Experiment gives V3B4 (Immm) a formation enthalpy of -486.6 kJ/mol (298 K). According to r2SCAN, V3B4 in Immm has a formation energy from the elements of -0.9 eV per atom.

According to r2SCAN, orthorhombic ordered Sr<sub>0.8</sub>Ca<sub>0.2</sub>Cl<sub>2</sub> in Immm has a magnetization M of 0.0 μB per atom.

According to r2SCAN, orthorhombic La<sub>3</sub>AlO<sub>6</sub> in Cmc2<sub>1</sub> has an α<sub>V</sub>/3 at 300 K (r2SCAN, full QHA) of 9.7 ppm/K and a proportion of the positive part of the thermal expansion coefficient α at 300 K cancelled by phonons with Grüneisen parameter γ < 0, from the r2SCAN functional of 0.00 %.

Measurements on NaCaPO4 (buchwaldite) find a density of 3.21 g/cm³. According to r2SCAN, NaCaPO4 in Cmcm has a crystallographic density D<sub>x</sub> of 2.99 g/cm³, an E<sub>compound</sub> − E<sub>competing</sub> phases of 11 meV atom⁻¹ and a cohesive energy (E<sub>coh</sub>) of 5.42 eV per atom.

According to r2SCAN, CaMn6Sn6 in P6/mmm has a maximum local magnetic moment of 3.77 Bohr magnetons, a magnetisation μ<sub>0M</sub> of 0.00 T, an abs(P(E<sub>F</sub>)) of 0.00 % and an energy by which FM order is favored over the best competing order of -21 meV per magnetic atom.

At the r2SCAN+rVV10 level, monoclinic CuMnP<sub>2</sub>Se<sub>6</sub> in C2 shows a cell volume per atom of 23 A^3/atom.

At the r2SCAN level, cubic CsVN<sub>2</sub> in Fd-3m shows a magnetization M of 0.0 μB per atom.

According to r2SCAN, a (112)-oriented Pt2Si2Sm surface in P4/nmm has a WF of 4.1 eV.

At the r2SCAN level, orthorhombic Hf<sub>3</sub>SiC(130) in Cmcm shows a surface energy per unit area of 1.9 J/m^2.

At the HSE06 level, tetragonal CsCd<sub>4</sub>As<sub>3</sub> in P4/mmm shows a calculated minimum vertical gap between the valence and conduction bands of 0.82 eV, a crystallographic density D<sub>x</sub> of 5.90 g/cm³ and an E<sub>compound</sub> − E<sub>competing</sub> phases of -16 meV atom⁻¹.

When ZnIn2Se4 (I-4) is measured, the band gap is 1.82 eV (defect chalcopyrite, photoelectric). At the G0W0 with the Wannier-Mott model (from r2SCAN) level, defect chalcopyrite zinc indium selenide (remark: with the binding by the Wannier-Mott model) shows a calculated optical gap E<sub>opt</sub> from G_0W_0 plus the Bethe-Salpeter equation of 2.18 eV and an energy of the lowest-lying direct excitonic state at the G₀W₀+BSE level of 2.18 eV.

According to r2SCAN, tetragonal Zr<sub>3</sub>Co<sub>2</sub>Zn(110) in P4/mmm has a WF of 4.0 eV.